First-principles data

We ran r2SCAN+D4 on Si$_{4}$HBr (P2/m) and found that its theoretical difference between the minimum direct gap and the fundamental band gap of the freestanding monolayer is 0.00 eV, its ionisation energy of a free-standing layer is 5.57 eV, its vacuum level difference across the freestanding monolayer is 0.00 eV, its theoretical band gap shift of the free-standing single layer relative to the bulk is 0.03 eV and its total magnetic moment per area of an isolated single layer is 0 μB per nm².
We ran r2SCAN+rVV10 on Li$_{2}$AuTaTe$_{4}$ (I222) and found that its theoretical difference between the minimum direct gap and the fundamental band gap of the freestanding monolayer is 0.24 eV, its ionisation energy of a free-standing layer is 5.35 eV, its vacuum level difference across the freestanding monolayer is 0.00 eV, its theoretical band gap shift of the free-standing single layer relative to the bulk is 0.15 eV and its total magnetic moment per area of an isolated single layer is 0 μB per nm².